Simulation summary

With vdW-DF2, we obtain for Mg2La2N2SO (Pm) an electron band mass of 0.51 m_e.

With LDA, we obtain for K2PdS2 (Pbam) an electron band mass of 0.73 m_e.

With PBEsol, we obtain for orthorhombic strontium indium gallium sulfide (Sr₂In₃GaS₈) (P222, No. 16) an electron band mass of 0.38 m_e.

With BEEF-vdW, we obtain for orthorhombic SrLaAgSTe₂ (Cmcm, No. 63) an electron band mass of 0.69 m_e.

With mBEEF, we obtain for InAlGa2P3As (Pm) an electron band mass of 0.12 m_e.

Calculations on monoclinic RbCdSbBr₂Cl₄ (C2, No. 5) with rSCAN (remark: doubtful) yield an electron band mass of 1.31 m_e.

With r2SCAN, we obtain for tetragonal cadmium mercury zinc telluride (CdHg₂Zn₂Te₅) (I-4m2, No. 119) an electron band mass of 0.05 m_e.

With r2SCAN, we obtain for Ba4Sn3GeO12 (P1) an electron band mass of 0.48 m_e.

With GLLB-SC, we obtain for cubic strontium calcium silicide (SrCaSi) (F-43m, No. 216) an electron band mass of 0.52 m_e.

Calculations on tetragonal Ag₂ZnSiO₄ (I-4, No. 82) with LDA yield an electron band mass of 0.29 m_e.

Calculations on ZrSe2 (R-3m) with rVV10 (remark: doubtful: the gap is so narrow that the bands may be inverted) yield an electron band mass of 0.38 m_e.

Calculations on rhombohedral In₂S₂Se (R-3m, No. 166) with LDA yield an electron band mass of 0.21 m_e.

Calculations on rhombohedral Bi₂S₂Se (R-3m, No. 166) with LDA yield an electron band mass of 0.15 m_e.

With LDA, we obtain for Rb6TaNbSe6Te2 (Cm) an electron band mass of 1.01 m_e.

With LDA, we obtain for KLiPdCl6 (P312) (remark: doubtful) an electron band mass of 5.74 m_e.

Calculations on Ga6Se5S (Cm) with r2SCAN+D3(BJ) (remark: doubtful) yield an electron band mass of 0.17 m_e.